Crystal & Symmetry & System & Method & Vacuum work function [eV] \\
\hline
Co2Si3 & P-4c2 & (100) surface, ending in Si over 2 Co & r2SCAN meta-GGA & 4.77 \\
EuRh$_{2}$(111) slab & Fd$\bar{3}$m & top layer Eu, then 3 Rh & r2SCAN meta-GGA & 1.95 \\
Li2PtSb & F-43m & (100) surface, ending in LiSb over LiPt & r2SCAN meta-GGA & 3.98 \\
Y$_{2}$Co(20$\bar{1}$) slab & C2/m & top layer Y, then Y and Co & r2SCAN meta-GGA & 3.30 \\
IrSb2 & P21/c & (100) surface, ending in Sb over Ir & r2SCAN meta-GGA & 4.80 \\
Sc$_{4}$Se$_{3}$S$_{2}$(101) slab & C2/m & top layer Sc$_{4}$Se$_{3}$S$_{2}$, then Sc$_{4}$Se$_{3}$S$_{2}$ & r2SCAN meta-GGA & 3.61 \\
GdAgGe(10$\bar{1}$0) slab & P$\bar{6}$2m & top layer a half layer of Ag, then GdAgGe & r2SCAN meta-GGA & 3.78 \\
Y2FeCoGe2C(100) & #8 & top layer Y, then C, Y, Ge and Fe & r2SCAN meta-GGA & 2.78 \\
La2IrPdAs2O2 & P-4m2 & (001) surface, ending in La over 2 O & r2SCAN meta-GGA & 3.27 \\
Heusler Cu2TiIn & Fm-3m & (100) surface, ending in 2 Cu over TiIn & r2SCAN meta-GGA & 4.51 \\
CaNiGa$_{2}$(100) slab & Cmcm & top layer CaNiGa$_{2}$, then CaNiGa$_{2}$ & r2SCAN meta-GGA & 4.14 \\
MgAg$_{2}$In(100) slab & Fm$\bar{3}$m & top layer MgIn, then 2 Ag & r2SCAN meta-GGA & 3.86 \\
V$_{4}$GaAlN$_{2}$(0001) slab & P$\bar{6}$m2 & top layer Ga, then V & r2SCAN meta-GGA & 4.61 \\
Nb4WMo3 & P4/mmm & (100) surface, ending in WMo3 over 4 Nb & r2SCAN meta-GGA & 3.98 \\
PdAsSe(210) slab & P2$_{1}$3 & top layer As, then As & r2SCAN meta-GGA & 4.96 \\
ScSn$_{2}$(001) slab & I4$_{1}$/amd & top layer 2 Sn, then Sc & r2SCAN meta-GGA & 4.54 \\